DFT results

r²SCAN+rVV10 gives C14H11CrNO2 in P-1 a 2p-projected electron count per C site in the occupied bands of 2.6, a barycentre of the filled part of the C 2p band referenced to the valence band edge E_v of -6.01 eV, a 2p-projected electron count per O site in the occupied bands of 4.5 and a barycentre of the filled part of the O 2p band referenced to the valence band edge E_v of -6.45 eV.

r2SCAN meta-GGA predicts that SrGaAl in P4/nmm has an elastic tensor component C11 of 88.9 GPa, an elastic tensor component C12 of 23.7 GPa, an elastic tensor component C13 of 24.5 GPa, an elastic tensor component C33 of 58.5 GPa, an elastic tensor component C44 of 35.1 GPa and an elastic tensor component C66 of 42.3 GPa.

r²SCAN+U gives CeBi₂O₄Te in P4/mmm, no. 123 a spontaneous magnetization of 0.007 T and a spin polarisation P(E_F) of 80 %.

r2SCAN meta-GGA gives Nb₁₄MoIn in P4/mmm, no. 123 a CIE 1976 lightness of 82, a colour parameter a* of 4, a b* value of 5 and a CIELAB chroma C* of 6.

r²SCAN+U predicts that CaCrSi₂O₆ in C2/c, no. 15 has a hull distance of 77 meV/atom and a ρ_calc of 3.51 g/cm3.

r²SCAN+rVV10 shifted to the HSE06 gap gives Cs₃Ca₂InCl₉ in P3̄m1, no. 164 a real part of the refractive index at 589 nm with the electric field perpendicular to c of 1.76 and a refractive index at 589 nm for light polarized along c of 1.78.

r2SCAN meta-GGA gives Ca5Sn2As in I4/mcm a number of electrons per f.u. not assigned to any atom of 0.38.

r²SCAN with spin–orbit coupling predicts that LaMnIrGe₂ in I4̄m2, no. 119 has a magnetocrystalline anisotropy constant of 2.17 MJ/m³ and an E_MCA of 1.3 meV per magnetic atom.